{"compound": "SnAsTe3", "space_group": "P21/m", "method": "r²SCAN", "bulk modulus K [GPa]": 25}